Co2Mg2Ge (space group C2/m, monoclinic), Zn dopant on a Ge site, site fraction 1/6 by PBEsol → ΔE_sub 0.67 eV
Au6Ag2Zn3 (space group C2/m), Mg substituting for Ag, 1 in 6 by r2SCAN → ΔE_sub -1.08 eV
Nb3Te (space group Pm-3n, cubic), N dopant on a Te site, site fraction 1/8 by mBEEF (remark: doubtful: it includes the strain energy of another functional's geometry) → ΔE_sub 3.08 eV
Al3Ga2In3As8 (space group Cm, monoclinic), Sn dopant on an Al site (site 1 of 3), site fraction 1/9 by r2SCAN (remark: doubtful) → ΔE_sub 1.80 eV
YLaSbTe (space group R3m, rhombohedral), Mn dopant on a Sb site, site fraction 1/7 by MACE-MPA-0 (machine-learned potential) → ΔE_sub 3.96 eV
Al5Ga3P8 (space group Amm2, orthorhombic), Sn dopant on a Ga site (site 2 of 2), site fraction 1/6 by r2SCAN (remark: doubtful) → ΔE_sub 2.00 eV
K2H2AlOF5 (space group Cmcm, orthorhombic), Ge dopant on an Al site, site fraction 1/4 by r²SCAN+rVV10 (remark: doubtful: it relaxed to a cell whose proportions differ from the given one's by over 8%) → ΔE_sub 7.25 eV
MoNbSe2Te2 (space group P-6m2, hexagonal), Ta dopant on a Nb site, site fraction 1/4 by PBEsol (remark: doubtful: it includes the strain energy of another functional's geometry) → ΔE_sub 0.14 eV